Simulation summary

OSG (SiCOH) with one methyl group per Si atom (modeled as Si22C22O33H66), reaction Si-O + H2 → Si-H + H-O of one molecule with one Si-O bond, at one 1.63 Å bond picked as typical, with the attacked Si bonded to 3 O and 1 C, and the leaving O to 2 Si at an angle of 148° to the bond; transition-state theory on r2SCAN+rVV10 (remark: not checked against measurements; the glass is a bond-switching model; no tunnelling or back reaction); log10 of the frequency factor in s⁻¹ at 25 °C, zero-point term included: 10.9; log10 of the first-order rate constant in s⁻¹ at 400 °C for a molecule adjacent to the bond: -9.2; log₁₀ of the pseudo-first-order rate constant per bond in s⁻¹, in equilibrium with gas at 1 bar and 400 °C: -14.0; log10 of the frequency factor in s⁻¹ at 400 °C, zero-point term included: 10.8; log10 of the first-order rate constant in s⁻¹ at 900 °C for a molecule adjacent to the bond: -0.8; log₁₀ of the pseudo-first-order rate constant per bond in s⁻¹, in equilibrium with gas at 1 bar and 900 °C: -5.2
gaseous Mo(NtBu)(NMe2)⁺, triplet, cation of: (tert-butylimido)(dimethylamido)molybdenum; B2GP-PLYP-D3(BJ)//ωB97X-D3(BJ) (remark: the singlet is spin-contaminated, so the true gap may differ much; a ground state's spin is unsure; spin-contaminated); S–T gap E_singlet − E_triplet (without ZPVE): -0.02 eV